Simulation summary

Formula & Symmetry & Case & Theory & Partial charge on scandium from Bader analysis [e] & Local magnetic moment on Sc [Bohr magnetons] & Relaxation volume [Å³] & Shortest scandium-palladium distance [Å] & Shortest scandium-silicon distance [Å] \\
\hline
dipalladium silicide (Pd2Si) & P-62m, #189 & Sc substituting for Pd (ScPd), the lowest of the inequivalent sites & r²SCAN & 1.66 & 0 & 6.1 & 2.77 & 2.84 \\